DFT results

Compound & Case & Functional & Energy relative to the unstrained cell [meV/atom] & Uniaxial stress, positive in tension [GPa] \\
\hline
K2NiF4-type Ca2GeO4 & uniaxial ε_[110] = +1.5%, ε⊥ = 0 & mBEEF & 1.687 & 3.933 \\